| crystal | space group | functional | remark | result |
|---|---|---|---|---|
| WReTe2 | P-4m2 | r²SCAN+rVV10 | the magnetic order is undecided | net magnetic moment 0.10 μB per atom |
| LaPd2B2C | I4/mmm, tetragonal | r2SCAN | - | formation energy -0.58 eV per atom |
| Li2CdSnS4 | I-42m, tetragonal | r2SCAN | - | static dielectric constant 7.8 |
| BeSiF6 | R-3 | r²SCAN+rVV10 | without LO-TO splitting | highest zone-center phonon frequency 746 cm⁻¹ |
| RbCuAu2 | P6/mmm, hexagonal | r²SCAN+rVV10 | - | formation energy -0.05 eV per atom |
| RbTl4Br5 | P4/mmm, tetragonal | r²SCAN+rVV10 | - | net magnetic moment 0.00 μB per atom |
| elpasolite K2NaCuF6 | - | r2SCAN | - | net magnetic moment 0.00 μB per atom |
| Ca6BiAsN2 | Fm-3m, cubic | HSE06 | - | theoretical least direct gap 1.28 eV |